First-principles data

At the r²SCAN with HSE06 band edges level, Mn at the Zr position in monoclinic Bi2PdZrO6 (space group C2) (remark: further charges may be stable; Its formation energy is below zero at every Fermi level, so either the crystal takes up this defect in bulk, or a competing phase that would limit it isn't listed) shows an unpaired electron number in the q = 0 state of 3, an unpaired electron number in the q = -1 state of 4 and an unpaired electron number in the q = -3 state of 4.
At the r2SCAN level, the D023 MnPd3(001) surface (space group I4/mmm) (terminated by MnPd over 2 Pd and, on the other side, terminated by 2 Pd over MnPd) shows an average surface energy of 1.72 J/m2 and a tensile surface stress averaged over both faces and all in-plane directions of 1.9 N/m.
At the r2SCAN level, the cubic Mg4Ir7As6(100) surface (space group Im-3m) (terminated by a half-occupied layer of Mg4Ir2 over As) shows a half the trace of the surface stress tensor (tensile positive) of 2.2 N/m.
At the r2SCAN level, a Cl–Bi defect pair (Cl_{i}–Bi_{Si}) in diamond cubic elemental silicon (space group Fd-3m) (remark: Bi_Si–Cl_i(+2) is lower with its parts further apart) shows a metastable (+1/+2) CTL above the VBM of 0.41 eV.
At the r2SCAN level, a randomly substituted solid solution of LaxSr1−xPd2Ge2 (x = 0.25) (space group I4/mmm) shows a mean La–Pd NN distance of 3.37 Å, a mean La–Ge NN distance of 3.44 Å, a mean Sr–Pd NN distance of 3.37 Å and a mean Sr–Ge NN distance of 3.47 Å.
At the HSE06 level, a vacant Zn site in B3 zinc(II) oxide shows a (-1/+2) CTL above the VBM of 0.48 eV, a (-1/+2) CTL below the CBM of 1.92 eV, a (-2/-1) CTL above the VBM of 1.24 eV and a (-2/-1) CTL below the CBM of 1.16 eV.
According to DD-RSH-CAM, In at the Cd position in orthorhombic copper cadmium germanium selenide has a (0/+1) CTL above the VBM of 1.34 eV and a (0/+1) CTL below the CBM of 0.00 eV.
According to HSE06, F on S's site in Zn4(P2S6)3 (space group C2/m) (site 8j at 0.08 0.35 0.34) has a (-1/+1) CTL above the VBM of 1.87 eV and a (-1/+1) CTL below the CBM of 0.90 eV.
According to HSE06, a vacant O site in orthorhombic Ba2Y(CO3)2F3 (space group Pbcn) (Wyckoff 8d, x = 0.2, y = 0.12, z = 0.86) (remark: further charges may be stable) has a (+1/+2) CTL above the VBM of 2.56 eV, a (+1/+2) CTL below the CBM of 4.81 eV, a (0/+1) CTL above the VBM of 2.99 eV, a (0/+1) CTL below the CBM of 4.38 eV, a (-1/0) CTL above the VBM of 6.44 eV and a (-1/0) CTL below the CBM of 0.92 eV.
At the r²SCAN with HSE06 band edges level, Mg at the Y position in orthorhombic YSi3N5 (space group P212121) (remark: further charges may be stable) shows a ZPL energy for electron capture by the 0 charge state of 3.87 eV, a relaxation energy for electron capture in charge state 0 of 0.83 eV, a mean phonon energy of the q → q − 1 electron-capture transition with q = 0 of 82 meV, a lower bound on the Huang–Rhys factor S for electron capture in charge state 0 of 10.0, a classical NMP barrier (e⁻ capture, initial charge state 0) of 2.81 eV and a luminescence peak if a centre of charge 0 captures an electron radiatively of 3.05 eV.
According to r²SCAN with HSE06 band edges, an O interstitial in gamma-dicalcium germanate has a zero-phonon line (ZPL) for hole capture at q = -1 of 2.91 eV and a relaxation energy for hole capture in charge state -1 of 2.48 eV.
At the r²SCAN with HSE06 band edges level, a Li-on-Si antisite in triclinic Rb2Li2SiO4 (space group P-1) (remark: further charges may be stable) shows a zero-phonon line (ZPL) for hole capture at q = -2 of 3.36 eV, a relaxation energy for hole capture in charge state -2 of 2.33 eV, a mean phonon energy Eph for capture of a hole by the -2 charge state of 17 meV, a lower bound on the electron–phonon coupling strength (Huang–Rhys S) for hole capture at defect charge -2 of 138.7, a ΔEb (classical, nonradiative hole capture, q = -2) of 0.11 eV and a free-to-bound emission peak (radiative hole capture, initial q = -2) of 1.03 eV.
According to r²SCAN with HSE06 band edges, a Sr-on-Ga antisite in monoclinic strontium gallate (SrGa2O4) (space group P21) (2a position with (x, y, z) = (0.27, 0.34, 0.2)) (remark: further charges may be stable) has a (-1/0) CTL above the VBM of 2.08 eV and a (-1/0) CTL below the CBM of 2.73 eV.
According to r²SCAN with HSE06 band edges, N on O's site in BaSn(PO4)2 (space group C2/m) (site 8j at 0.02 0.26 0.31) has an emission linewidth at 300 K for electron capture by the 0 charge state of 0.81 eV.
At the r²SCAN+rVV10 with HSE06 band edges level, Dy at the In position in orthorhombic diindium triselenide (In2Se3) (space group Imm2) (in the growth regime where the defect forms most readily) shows a formation energy ΔEf with the Fermi level at the center of the bandgap of 1.49 eV.
According to r2SCAN, a Mg–Hf defect pair (Mg_{In}–Hf_{In}) in bixbyite indium sesquioxide has a complex binding energy for Hf_{In}^{+1} + Mg_{In}^{0} → (Hf_{In}–Mg_{In})^{+1} (positive if bound) of 0.20 eV and a complex binding energy for Hf_{In}^{+1} + Mg_{In}^{-1} → (Hf_{In}–Mg_{In})^{0} (positive if bound) of 0.48 eV.
At the r2SCAN level, MnCo2 (space group Cmcm) shows a saturation magnetic polarisation Js of 2.33 T and a spin polarisation P(EF) of -34 %.
At the r2SCAN level, the (010) surface of Ir3Si5 (space group P21/c) (ending in half a plane of Ir2Si2 over Si, 2 Ir, Si, Si, 2 Si, 2 Ir, Si, Si, Ir, 2 Si, 2 Si, Ir, Si, Si, 2 Ir, 2 Si, Si, Si, 2 Ir, Si, Ir2Si2 and Si, from the bulk band edges) shows an IP of 4.83 eV.
According to RPA+ on r²SCAN's orbitals, a neutral vacant F site in calcium difluoride (CaF2) (fluorite-type, charge state 0, unpaired electrons: 1) (remark: not checked against measurements) has a ΔEf referenced to half a gas-phase F2 molecule of 7.12 eV.
According to r²SCAN+rVV10, the monoclinic C8H8CoN4O2S2(001) surface (space group P21/c) (terminated by HO over H) has a surface energy γ of 0.21 J/m2.
According to r²SCAN with HSE06 band edges, Er on Ta's site in β-TaON (space group P21/c) has an emission linewidth at 300 K for electron capture by the +2 charge state of 0.59 eV.
At the HSE06 level, the orthorhombic MgCd2S3(310) surface (space group Cmc21) (terminated by MgCd2S3 over MgCd2S3, from the bulk band edges) shows an electron affinity χ of 4.03 eV.
At the r2SCAN level, the (110) surface of Mn2CoAl2B2 (space group Cmmm) (ending in Al over B) shows a work function of 4.39 eV.
At the PBE0 level, a H–O defect pair (H_{i}–O_{N}) in β-trisilicon tetranitride (remark: the host may rearrange around O_N(-1)) shows a complex binding energy for O_{N}^{-1} + H_{i}^{-1} → (O_{N}–H_{i})^{-2} (positive if bound) of -0.09 eV.